Computed values

α-cristobalite SiO2(101) with 4.9 single silanols per nm², band of the rock of CH3 bonded to N (the 2nd highest in wavenumber of 3 such; 3 modes per cell) at the reacting site after the step O-H* + HfCp(NMe2)3 → O-Hf(NMe2)3* + CpH, 1.6 nm² cell | r2SCAN+rVV10 (remark: such values missed their lab check in r2SCAN+rVV10; the product may have lower forms) | intensity-weighted mean harmonic frequency 1156 1/cm | harmonic band position after H → D exchange 927 1/cm